According to PBEsol, the (311) cubic magnesium germanide surface (9.6 Å film) has a surface energy of 1.21 J/m2.

According to PBE, the (001) m-hafnium oxide surface (7.9 Å film) has a surface energy of 1.23 J/m2.

According to LDA, the (110) lithium metasilicate surface (space group Cmc21) (9.2 Å film) has a surface energy of 1.82 J/m2.

According to PBEsol, the (100) zinc oxide surface (space group P42/mnm) (8.3 Å film) has a surface energy of 0.67 J/m2.

At the PBEsol level, the (0001) hcp scandium surface (15.3 Å film) shows a surface energy of 1.40 J/m2.

According to r2SCAN, the (001) Al4GeO8 surface (space group C2/m) (7.6 Å film) (remark: doubtful: it includes the strain energy of another functional's geometry) has a surface energy of 1.61 J/m2.

According to PBEsol, the (010) tantalum pentoxide surface (space group Cmmm) (19.5 Å film) has a surface energy of 0.75 J/m2.

According to LDA, the (110) chalcopyrite CuTlSe2 surface (6.2 Å film) (remark: doubtful: it includes the strain energy of another functional's geometry) has a surface energy of 0.51 J/m2.